Simulation summary

crystal, case, functional, remark, result
isolated slab with 5 metal-atom layers built from bulk P21/c ZrO2 in the (111) orientation, no adsorbates, one-shot HSE06 on r2SCAN+rVV10 orbitals and geometries, not checked against measurements; the k-mesh can miss a band edge, "electron affinity from the bulk CBM, averaged over both surfaces 2.62 eV"
free-standing (011) slab of polar orthorhombic (Pca21) HfO2 with 12 cation layers, "polar c axis, F⁻ adsorption on the positive face and F-for-O substitution on the negative face, 1 of each per 37 Å² surface cell", r2SCAN+rVV10, not checked against measurements; the k-mesh can miss a band edge, "EA (bulk band edge, positive polar face) 3.81 eV; E_vac − E_CBM(bulk) at the negative polar face 1.55 eV"
free-standing (011) slab of polar orthorhombic (Pca21) Hf0.5Zr0.5O2 with 8 cation layers, "polar axis c, Hf and Zr in alternate planes, at +3% biaxial strain, with 1 × (OH⁻ added on the positive face and H⁺ added on the negative face) per 40 Å² cell", one-shot HSE06 on r2SCAN+rVV10 orbitals and geometries, not checked against measurements; sensitive to the arrangement of H; the k-mesh can miss a band edge, "EA (bulk band edge, positive polar face) 2.49 eV; E_vac − E_CBM(bulk) at the negative polar face 0.72 eV"